Zn on Al's site near the interface of amorphous Al2O3 on amorphous InGaZn4O7, 5.1 Å into the amorphous Al2O3 from interface 2, at a site bonded to 5 O by HSE06 (remark: one site in one model; a metastable level; this method missed its lab check) -> 0/-1 trap level above the valence band edge of amorphous InGaZn4O7 1.05 eV, depth of the (0/-1) defect level below the conduction band edge of amorphous InGaZn4O7 1.43 eV, 0/-1 trap level above the valence band edge of amorphous Al2O3 0.86 eV, depth of the (0/-1) defect level below the conduction band edge of amorphous Al2O3 4.58 eV